Computed values

Task: estimate the optB88-vdW on rev-vdW-DF2 geometries result for an ordered monolayer of the thiol C6H5F9S (R-SH → RS* + ½ H2, R = 1H,1H,2H,2H-perfluorohexyl) on bare Al(111) surface (Γ = 3.63 molecules nm⁻², 1/cell) (remark: not checked against measurements; a thicker slab binds a little more weakly).
Answer: energy of reaction per attached molecule starting from the unfunctionalised substrate and the gas (negative if downhill) -1.97 eV

Q: What does rev-vdW-DF2 give for an ordered monolayer of the amine C18H39N (R-NH2 → RNH2*, R = octadecyl) on bare tetragonal SrTiO3(001), SrO-ended (Γ = 4.95 molecules nm⁻², 3/cell) (remark: not checked against measurements)?
A: The energy of reaction per attached molecule starting from the unfunctionalised substrate and the gas (negative if downhill) is -2.20 eV and the monolayer formation energy per unit area from the uncoated surface and the gas (negative if favourable) is -10.9 eV/nm².

Q: What does r2SCAN+rVV10 on rev-vdW-DF2 geometries give for an ordered monolayer of the alcohol C12H26O (R-OH → RO* + H*, R = dodecyl, H* on a surface anion) on bare β-Ga2O3(010) (1.46 molecules per nm², 1 per cell) (remark: not checked against measurements; the uncoated surface has a lower, rebuilt form; includes a rearrangement of the surface)?
A: The energy of reaction per attached molecule starting from the unfunctionalised substrate and the gas (negative if downhill) is -3.54 eV.

Q: What does optB88-vdW on rev-vdW-DF2 geometries give for an ordered monolayer of the amine C10H6F17N (R-NH2 → RNH2*, R = 1H,1H,2H,2H-perfluorodecyl) on wurtzite ZnO, clean (10-10) surface (Γ = 1.99 molecules nm⁻², 1/cell) (remark: not checked against measurements)?
A: The energy of reaction per attached molecule starting from the unfunctionalised substrate and the gas (negative if downhill) is -2.72 eV.